Calculated properties

Formula & System & Theory & Remark & Co solute magnetic moment [μ_B] \\
\hline
Co solute at the Cu Σ5(210)[001] STGB (fcc) & occupying Cu lattice sites, 1.17 solutes per nm² & DFT-LDA & the solute's site lies off the boundary plane & 1.21 \\